At the PBEsol level, Na10LiCuAs4 (space group P2/m) shows a ΔE_mix vs. R-3m Na5CuAs2 and R-3m Na5LiAs2 of 1.710 meV per atom.